Computed values

Crystal & Space group & System & Method & Result \\
\hline
Sc₃Tc intermetallic & P6₃/mmc & (202̄1)-oriented surface & DFT (r2SCAN) & surface energy 1.16 J/m² \\
Ca₂Ge (calcium germanide) & Pnma & - & DFT (r2SCAN) & magnetic moment 0.00 μB per atom \\
LiKP₂O₆ & C2/c & - & DFT (r2SCAN) & bulk modulus 37 GPa \\
Sr3Y4O9 & R32 & - & DFT (r2SCAN) & formation energy -3.46 eV per atom \\